Crystal, Case, Method, Remark, cc component of the optical mass tensor for undoped host bands rigidly filled to the same electron density [m_e], "Free-carrier optical mass for light polarized perpendicular to c (rigid-band host, equal electron concentration) [m_e]"
Cl-doped 2H-WSe2 (P63/mmc) with 1.56% of Se sites substituted (5.0×10²⁰ cm⁻³), "layered bulk, periodic dopants (q = 0), undoped r2SCAN+rVV10 cell, w/o SOC", r2SCAN on r2SCAN+rVV10 geometries, the same calculation in HSE06 missed its lab check, 0.527, 0.583
Cl-doped 2H-WSe2 (P63/mmc) with 2.08% of Se sites substituted (6.7×10²⁰ cm⁻³), "layered bulk, periodic dopants (q = 0), undoped r2SCAN+rVV10 cell, w/o SOC", HSE06 on r2SCAN+rVV10 geometries, this method missed its lab check, 0.495, 0.557
Zn2SnO4 (P4122) with 3.12% of the Zn atoms replaced by In (7.7×10²⁰ cm⁻³), "neutral impurity under periodic boundary conditions, site surrounded by 6 O, site-symmetry group 2, cell held at the undoped r2SCAN lattice, without spin-orbit coupling", TASK on r2SCAN geometries, "the same calculation in HSE06 missed its lab check; another form is close in energy, and other methods may prefer it", 0.421, 0.414